Simulation summary

Within ωB97X-D3(BJ), the transition state of the gas-phase ligand exchange Pt(CH3)3Cp + AlH3 → PtH(CH3)3 + AlH2Cp (spin multiplicity 1, reaction step 1/2) is found to have a Al-C distance (bond that the reaction forms) of 2.33 Å and a Al-C Mayer bond order (bond that the reaction forms) of 0.36.

Within r2SCAN+rVV10, wurtzite-type Al0.75Sc0.25N containing Si at 18.8% of cation sites and charge-balancing cation vacancies at 6.25% of cation sites (stress-free, Al24Sc12Si9N48 SQS supercell, one configuration) is found to have a mean Born effective charge of Al (perpendicular to c) of 2.64 e, a mean Born effective charge of Al (along c) of 2.79 e, a mean Born effective charge of Si (perpendicular to c) of 3.29 e, a mean Born effective charge of Si (along c) of 3.34 e, a mean Born effective charge of Sc (perpendicular to c) of 3.06 e and a mean Born effective charge of Sc (along c) of 3.39 e.

Within HSE06-D3(BJ)//r2SCAN+rVV10, the reaction SiCl4(g) + H* → SiCl3* + HCl(g) (exchange with a surface group; the two bonds swap partners) at a surface Si atom on hydrogen-terminated Si(111) surface (simulation box cross-sectional area: 1.15 nm2) (remark: not checked against measurements) is found to have an adsorption energy before reaction (negative if bound) of -0.42 eV, a reaction energy (from the separated reactants to the separated products) of 0.23 eV, a reaction energy (from the separated reactants to the adsorbed products, before desorption) of 0.00 eV and a desorption energy of the gaseous product of 0.23 eV.

Within transition-state theory on rev-vdW-DF2//r2SCAN+rVV10, the reaction N-H* + SiCl4 → N-SiCl3* + HCl on amorphous Si2N2O with 1.7 NH2, 3.4 OH and 3.4 NH per nm² (1.18 nm² cell, gas at 10 Pa) (remark: this method missed its lab check on sticking probabilities; its edge-sharing tetrahedra may be unusually reactive; one patch of a glass that a learned potential made; the adsorbed by-product has given its proton to another atom; the slab has a lower form) is found to have a log10 of the net rate per site in s⁻¹, ignoring competing reactions (150 °C) of -2.9, a log10 of the net rate per site in s⁻¹, ignoring competing reactions (250 °C) of -2.5, a log10 of the net rate per site in s⁻¹, ignoring competing reactions (350 °C) of -2.3 and a log10 of the net rate per site in s⁻¹, ignoring competing reactions (450 °C) of -2.0.

HfCl4 adsorbed on a full inhibitor layer of 1-hexene (bound by BuCHCH2 → C6H11* + ½ H2; 3.4 per nm²) on clean W(110) surface (1.48 nm² of surface per supercell) was studied in transition-state theory on optB88-vdW//r2SCAN+rVV10 (remark: not checked against measurements; with estimated vibrations), where its Arrhenius activation energy of molecular desorption (250 °C) equals 0.55 eV, its log10 of the rate constant of molecular desorption in s⁻¹ (150 °C) equals 9.9, its log10 of the rate constant of molecular desorption in s⁻¹ (250 °C) equals 11.2 and its log10 of the rate constant of molecular desorption in s⁻¹ (350 °C) equals 12.0.

the reactant-side complex (gas-phase oxidative addition, PtCl2(CO) + H2O → PtH(OH)Cl2(CO)) (2S+1 = 1) was studied in ωB97M-V//ωB97X-D3(BJ) (remark: not checked against measurements), where its enthalpy at 298 K relative to the separated reactants equals -138.5 kJ/mol.

Within PBE0-D3(BJ)//ωB97X-D3(BJ), the dipolar dissociation (DD) channel e⁻ + CCl2Br → Cl⁻ + [CClBr]⁺ + e⁻ (gas phase) (remark: not checked against measurements) is found to have a thermochemical threshold energy at 0 K of 8.41 eV.

gas-phase fragmentation of the SiH(OSiH3)⁻ anion to H⁻ and neutral Si(OSiH3) was studied in ωB97M-V//ωB97X-D3(BJ) (remark: not checked against measurements), where its dissociation energy at 0 K equals 3.02 eV.

Within B2GP-PLYP-D3(BJ)//ωB97X-D3(BJ), the reaction FeOCl2(g) → FeCl2(g) + O(g) (remark: not checked against measurements; spin-contaminated) is found to have a bond dissociation energy at 0 K of 1.30 eV.

A random O atom in amorphous In-Ga-Zn oxide (In:Ga:Zn = 1:1:2) (defect-free) was studied in r2SCAN with half a core hole (remark: such values missed their lab check; a learned potential made the glass), where its centroid of the O K-edge absorption (over 528 to 548 eV, with 1 eV broadening, calibrated to ZnO's measured peak, mean over the 3 sites where it's bonded to 2 Ga and 1 Zn) equals 539.18 eV, its centroid of the O K-edge absorption (over 528 to 548 eV, with 1 eV broadening, calibrated to ZnO's measured peak, mean over the 4 sites where it's bonded to 1 Ga and 2 Zn) equals 538.87 eV, its centroid of the O K-edge absorption (over 528 to 548 eV, with 1 eV broadening, calibrated to ZnO's measured peak, mean over the 6 sites where it's bonded to 1 In, 1 Ga and 1 Zn) equals 538.80 eV and its centroid of the O K-edge absorption (over 528 to 548 eV, with 1 eV broadening, calibrated to ZnO's measured peak, mean over the 5 sites where it's bonded to 1 In and 3 Zn) equals 538.87 eV.

B2 RhBe was studied in HSE06 (remark: not checked against measurements), where its product ρλ of resistivity and mean free path (constant mean free path) equals 6.23 ×10⁻¹⁶ Ω m².

the reaction H2* + I* → HI* + H* on Si-terminated hexagonal MoSi2(10-11) was studied in rev-vdW-DF2 (remark: DFT didn't follow the whole path), where its H-H distance in the transition state (breaking bond) equals 1.08 Å, its H-I distance in the transition state (forming bond) equals 1.89 Å, its magnitude of the transition state's imaginary frequency (rigid slab) equals 624 cm-1, its net Bader charge on the adsorbate in the transition state equals -0.42 e and its zero-point correction to the forward barrier equals -0.06 eV.

Within ωB97M-V//r2SCAN+rVV10, the reaction H* + H* → H2(g) (recombinative desorption) at two bonded surface atoms (Ga-H and N-H) on otherwise clean GaN(10-10), with one Al atom in the nearest like top site that isn't bonded to the site (slab model with a 1.32 nm² lateral cell) (remark: not checked against measurements) is found to have a reaction energy (to the separated products) of 2.03 eV, a reaction energy (to the adsorbed products, before desorption) of 1.85 eV and a desorption energy of the gaseous product of 0.18 eV.

A Cl substitutional on S in zinc-blende CdS (F-43m) (Δμi = 0 for all elements, relative to the elemental phases) was studied in HSE06 (remark: not checked against measurements), where its formation energy with Fermi level in mid gap equals -0.78 eV, its most stable charge with Fermi level in mid gap equals 1 e and its formation energy with Fermi level at valence band top (charge +1) equals -1.83 eV.

Within HSE06-D3(BJ)//r2SCAN+rVV10, the reaction Hf(C2H5)3* + F* + C2H6(g) → Hf(C2H5)4* + HF(g) at a top Hf atom (originally bonded to 6 F) on (100) facet of HfF4 (periodic surface cell, 1.52 nm² in area) (remark: not checked against measurements) is found to have a reaction energy of the ligand's uptake of 4.16 eV.

Within rev-vdW-DF2//r2SCAN+rVV10, the reaction [C4H7O]* + Hf(OtBu)4 → OtBu* + [C4H7O]Hf(OtBu)3* (Hf(OtBu)4 = tetrakis(tert-butoxo)hafnium) at a full inhibitor layer of butanal (bound by butanal → C4H7O* + ½ H2; 3.8 per nm²), less one molecule per cell, on bare Ru(0001) (1.57 nm² cell) (remark: not checked against measurements) is found to have a transition-state energy (relative to the separated reactants) of 1.60 eV, an activation barrier (from the adsorbed state) of 2.60 eV and a reaction energy (from the separated reactants to the adsorbed products) of -0.25 eV.

Within r2SCAN+rVV10, restructured a-SiO2 with OH groups after adsorption of 4.1 HF molecules per nm² (periodic surface cell, 1.45 nm² in area) (remark: a rebuilt layer, which a real surface needn't reach; one patch of a glass that a learned potential made) is found to have a number of broken back bonds in the cell of 7.

Within ωB97X-D3(BJ), gaseous CuCl(SMe2)⁻ (doublet, rearranged, anion of: chloro(dimethyl sulfide)copper) is found to have a zero-point energy of 2.030 eV.

Within HSE06-D3(BJ)//r2SCAN+rVV10, the reaction H2(g) + Br* → H* + HBr(g) (exchange with a surface group; the two bonds swap partners) at a surface Ge atom on Br-covered Ge(111) (slab model with a 1.25 nm² lateral cell) (remark: not checked against measurements; a higher saddle may lie on the way) is found to have an activation barrier (from the adsorbed state) of 1.58 eV, a transition-state energy (relative to the separated reactants) of 2.13 eV, a reverse barrier (from the adsorbed products) of 1.70 eV and an overall barrier (largest rise from any state to a later one, desorption included) of 2.13 eV.

As on Ga's site in zinc-blende GaAs (F-43m) (net spin 0 μB at charge +2 and 1 μB at charge +1) was studied in HISS (remark: such values missed their lab check), where its emission width at 0 K (electron capture at charge +2) equals 0.15 eV and its emission width at 0 K (hole capture at charge +1) equals 0.14 eV.

An O atom (bonded to 1 Ga and 3 Zn; 3.95 Å from the defect) at interstitial H (charge -1; as a hydroxyl; nearest metals In at 2.5 Å, Zn at 2.7 Å, Zn at 2.7 Å, Zn at 2.7 Å and Zn at 2.7 Å) in amorphous In-Ga-Zn oxide (In:Ga:Zn = 1:1:4) was studied in r²SCAN (remark: not checked against measurements; a learned potential made the glass; metals trap two of the electrons, and in HSE06 such forms are almost never as stable as charge +1; includes a lasting rearrangement of the glass; without the cell's charged background, about 0.2 eV higher per unit of positive charge; with the core hole its sign may differ), where its initial-state O 1s binding-energy shift (relative to its element's mean in the defect-free film) equals -0.25 eV and its initial-state O 1s binding-energy shift (relative to the same atom without the defect) equals -0.24 eV.

Within PBEsol, the jump of one matrix silicon atom into an adjacent vacant silicon site in NiSi2 (Fm-3m) (hop length 2.69 Å, hop vector (0, 0, 0.5) in units of the lattice vectors a, b, c) (remark: not checked against measurements; the real crystal may never be dilute in its defects) is found to have an energy barrier of 1.23 eV.

Within LC-ωPBE-D3(BJ)/SMD//B3LYP-D4, the aqueous cleavage of the Si-H bond of Si(OSiH3)3-H (a cluster model of silicon's native oxide) by HF with HCl (microsolvated by 3 additional waters, 1 M etchant with its components preassociated, direct no-adduct channel other than the lowest identified) (remark: this method missed its lab check) is found to have a Gibbs energy barrier at 25 °C (largest rise from the reactants or any minimum reached first) of 108.1 kJ/mol.

An Al-on-Hf antisite in HfAl (Cmcm) was studied in RPBE + dilute-defect thermodynamics (remark: not checked against measurements), where its effective formation energy at low temperature (stoichiometric crystal) equals 1.18 eV.

an N dangling bond (backed by two Si) near the interface of Si3N4 on Si(001) (0.1 Å into the Si from interface 2, total charge 0, reaction: N-H → bare N + H in a nearby bond) was studied in HISS (remark: one path at one site in one model; not checked against measurements), where its forward barrier equals 2.93 eV, its reverse barrier equals 1.10 eV and its reaction energy (final less initial state) equals 1.83 eV.

the reaction Al(N(CH3)2)2(EtCp)* → Al(N(CH3)2)2* + (EtCp)* on Al/Co-terminated CoAl(110) was studied in r2SCAN+rVV10//rev-vdW-DF2 (remark: this method puts whole depositions too far uphill; the slab's lower magnetic state isn't used), where its reaction energy (each species adsorbed separately) equals 0.12 eV.

A C atom (bonded to H and 2 C, and to 2 Mo of the surface) of intact adsorbed PhSH on clean Mo(110) surface (adsorbate coverage of 0.89 per nm²) was studied in RPBE ΔSCF on r2SCAN+rVV10 geometries (remark: not checked against measurements; at best metastable, as a reacted form is lower), where its core-level C 1s binding-energy shift (relative to C bonded to H and 2 C in gaseous PhSH, 1.39 and 1.40 Å from its heavy neighbours, after adding the adsorbate-free surface's work function) equals -1.06 eV.

the gas-phase ion-pair formation e⁻ + Sb(OEt) → Sb⁻ + OEt⁺ (rearranged) + e⁻ was studied in CCSD(T)//ωB97X-D3(BJ) (remark: not checked against measurements), where its thermochemical threshold energy at 0 K equals 7.78 eV.

Within rev-vdW-DF2, CFO_ads on rhodium (111) is found to have a net Bader charge on the adsorbate of -0.37 e, a work function change on adsorption (one adsorbate per 1.01 nm²) of 0.23 eV and a highest harmonic wavenumber of the adsorbate of 1438 cm-1.

A Zn atom (bonded to 4 O; 3.24 Å from the defect) at an O vacancy holding one H (charge -1; as H on metal; the missing O was bonded to 1 Ga and 2 Zn; nearest metals Zn at 1.8 Å, Zn at 2.5 Å, Ga at 2.7 Å, Zn at 3.4 Å and Ga at 3.8 Å) in amorphous InGaZnO4 of low density (5.53 g/cm³) was studied in r²SCAN (remark: not checked against measurements; a learned potential made the glass; metals trap two of the electrons, and in HSE06 such forms are almost never as stable as charge +1; without the cell's charged background, about 0.2 eV higher per unit of positive charge; with the core hole its sign may differ), where its initial-state Zn 1s binding-energy shift (relative to its element's mean in the defect-free film) equals -0.26 eV and its initial-state Zn 1s binding-energy shift (relative to the same atom without the defect) equals 0.15 eV.

the gas-phase dissociative electron attachment e⁻ + GeCl3(SMe) → GeCl3⁻ + SMe was studied in r2SCAN-D4//ωB97X-D3(BJ) (remark: not checked against measurements), where its thermochemical threshold energy at 0 K equals -0.84 eV.

Within r²SCAN, the Sn-vacancy pair (Sn_Hf–Va_O) in baddeleyite-type HfO2 (q = +2, 3-fold coordinated O site, host O–Hf bond lengths 2.04–2.14 Å) (remark: such values missed their lab check, which had only other elements; the frozen core may make Hf's shifts 10 to 20% too large) is found to have an initial-state Hf 4f binding-energy shift from the perfect crystal (one atom 2.9 Å from the defect's centre) of 0.49 eV, an initial-state Hf 4f binding-energy shift from the perfect crystal (one atom 3.3 Å from the defect's centre, the lower in value of 2 sorts there) of 0.48 eV and an initial-state Hf 4f binding-energy shift from the perfect crystal (one atom 3.3 Å from the defect's centre, the higher in value of 2 sorts there) of 0.60 eV.